DFT results

Q: What does rVV10 give for a sheet of W2SeTe3 [Pm] (1 layer)?
A: The cleavage energy is 0.41 J/m2.

Task: estimate the rVV10 result for a nanosheet of CrCu2S4 [No. 121] (3 layers).
Answer: cleavage energy 0.44 J/m2

Task: estimate the r2SCAN+rVV10+SOC result for a nanosheet of HfPtS6Sn [No. 149] (4 layers).
Answer: cleavage energy 0.28 J/m2

Task: estimate the rev-vdW-DF2 result for a nanosheet of PtSe2 [No. 166] (2 layers).
Answer: cleavage energy 0.31 J/m2